First-principles data

crystal	symmetry	case	functional	total spin magnetic moment of the cell [μB]
scheelite-type LuVO4	I41/a	La substituting for V, 12.5% La	AM05+U	1.999